DFT results

## zinc-blende gallium arsenide, +1% uniaxial strain along [110]
PBE results
wavenumber of the lowest-lying optical phonon at the Brillouin zone centre (negative if imaginary): 253.3 cm-1

## GaVS4 [Cmmm]
PET-OMAD-S (machine-learned potential) results
wavenumber of the lowest-lying optical phonon at the Brillouin zone centre (negative if imaginary): -85.06 cm-1